Computed values

| Compound | Symmetry | System | Method | Directionally averaged κL at 300 K from the r2SCAN phonon BTE with one element's mass altered [W/m·K] | Maximum directional κL at 300 K from the r2SCAN phonon Boltzmann transport equation with one element's mass modified [W/m·K] | Minimum over directions of the lattice thermal conductivity κl at 300 K from r2SCAN Boltzmann transport with mass substitution on one element [W/m·K] | Lattice thermal conductivity anisotropy κ_max/κ_min at 300 K with one element's mass changed (BTE, r2SCAN) | Mean phonon thermal conductivity of the isotopically pure crystal at 300 K from the Boltzmann transport equation in r2SCAN, with the mass of one element altered [W/m·K] | Mean phonon Γ/ω at 300 K (r2SCAN BTE, atomic mass of one species altered) [%] |
|---|---|---|---|---|---|---|---|---|---|
| rock-salt MgSe | - | temperature: 300, grain: 20, mass of: Mg, mass: 6.0 | Boltzmann equation in r2SCAN+rVV10, with Mg's mass set to 6 | 17.06 | 17.06 | 17.06 | 1.00 | 19.69 | 3.68 |
| Ga3BO6 | Pnma | temperature: 300, mass of: Ga, mass: 52.0 | Boltzmann equation in r2SCAN, with Ga's mass set to 52 | 5.51 | 6.28 | 4.74 | 1.32 | 5.59 | 1.94 |